First-principles data

With r2SCAN ΔSCF on r2SCAN+rVV10 geometries, we obtain for an F atom (bonded to Ti of the surface; F-surface Ti 1.95 Å) of reacted NF3 (split into NO (with O from the slab, with no bond to the surface) and 3 × F (on Ti)) on clean anatase-TiO<sub>2</sub>(101) slab (0.86 nm⁻² coverage) (remark: not checked against measurements; other products may be lower) an initial-state component of the F 1s binding energy shift with respect to F bound to N in gaseous NF<sub>3</sub> of -2.13 eV.
With r2SCAN ΔSCF on r2SCAN+rVV10 geometries, we obtain for an F atom (bonded to Cl) of intact adsorbed ClF3 on hydroxylated wurtzite ZnO(0001), with 5.6 bridging OH per nm² (coverage 0.92 per nm²) (remark: not checked against measurements; the slab has an unscreened polarization field; partly dissociated, with a bond stretched by over 18%; at best metastable, as a reacted form is lower; a bond of the surface opens) an initial-state part of the F 1s shift (relative to F bonded to Cl in gaseous ClF3, 1.71 Å from its heavy neighbour) of -1.64 eV.